DFT results

Task: estimate the r2SCAN ΔSCF on r2SCAN+rVV10 geometries result for a Cl atom (in a molecule with no bond to the surface; bonded to 2 F) of intact adsorbed ClF3 on Ru(0001) with one hcp-bound O atom per four top-layer Ru atoms (2×2 periodicity) (coverage 0.99 per nm²) (remark: its lab check passed, but had no case like this; partly dissociated, with a bond stretched by over 18%; at best metastable, as a reacted form is lower; a charge-transfer final state, so the main line may lie higher).
Answer: Cl 2p3/2 core-electron binding energy (CEBE) from EF on a scale anchored to one measured line 200.90 eV